Calculated properties

[HSE06 + one-dimensional multiphonon theory] monoclinic HfO₂, silver in an interstitial position, M_tot = 1 μ_B at q = 0, M_tot = 0 μ_B at q = -1 (remark: one charge is never the lowest (negative U); one vibration describes it poorly; near or past the s-wave limit, so it only shows fast capture; such values missed their lab check badly, and real capture can be far faster): σn (direct multiphonon, 300 K, q = 0) = 4.6e-13 cm², σn (direct multiphonon, 150 K, q = 0) = 6.8e-13 cm², σn (direct multiphonon, 450 K, q = 0) = 3.6e-13 cm², electron capture coefficient Cn at room temperature by direct multiphonon capture, initial charge state 0 = 4.3e-06 cm³/s, Eσ for electron capture near 300 K, initial charge state q = 0 = -0.02 eV
[HSE06 + one-dimensional multiphonon theory] 4H-SiC, manganese-on-silicon substitution, hexagonal Si site, spin moment 2 μB in charge state +1 and 3 μB in charge state 0 (remark: from an extrapolated curve; other routes probably dominate; such values missed their lab check badly, and real capture can be far faster): σn (direct multiphonon, 300 K, q = +1) = 5.5e-23 cm², σn (direct multiphonon, 150 K, q = +1) = 4.2e-23 cm², σn (direct multiphonon, 450 K, q = +1) = 1.7e-22 cm², electron capture coefficient Cn at room temperature by direct multiphonon capture, initial charge state +1 = 1.1e-15 cm³/s, Eσ for electron capture near 300 K, initial charge state q = +1 = 0.05 eV
[r2SCAN + one-dimensional multiphonon theory with HSE06 coupling] beta-Si3N4 (P63/m), Si on N's site, on the N site with 3 Si neighbours at a mean 1.73 Å, net spin 1 μB at charge 0 and 0 μB at charge -1, in a metastable form at charge -1 (remark: one charge is never the lowest (negative U); depends on where the coupling is taken; such values missed their lab check badly, and real capture can be far faster): σn (direct multiphonon, 300 K, q = 0) = 2.8e-18 cm²
[HSE06 + one-dimensional multiphonon theory] InGaZnO4 (P2/m), Ga on Zn's site next to a vacancy of O, with its cations ordered, on the O site with 3 In + 1 Zn neighbours at a mean 2.12 Å, net spin 0 μB at charge +3 and 1 μB at charge +2 (remark: one charge is never the lowest (negative U); the pair isn't bound at some charges; from an extrapolated curve; near or past the s-wave limit, so it only shows fast capture; such values missed their lab check badly, and real capture can be far faster): σn (direct multiphonon, 300 K, q = +3) = 1e-11 cm², σn (direct multiphonon, 150 K, q = +3) = 2.3e-11 cm², σn (direct multiphonon, 450 K, q = +3) = 6.3e-12 cm², electron capture coefficient Cn at room temperature by direct multiphonon capture, initial charge state +3 = 0.00024 cm³/s, Eσ for electron capture near 300 K, initial charge state q = +3 = -0.03 eV